DFT results

We ran r2SCAN on r2SCAN+rVV10 geometries on an O vacancy at the 180° domain wall on (010) in polar orthorhombic (Pca2₁) HfO2 (with the tetragonal pattern reversed and the polar layers in register, which is locally Pbca, charge 0, defect at (0.25, 0.25, 0.25) of the non-polar parent's cell, 4-fold O site, one defect per 53 Å² of wall) (remark: not checked against measurements) and found that its energy of attraction between the defect and the domain wall (negative if they repel) is 0.006 eV and its absolute energy difference between the two domains is 0.000 eV.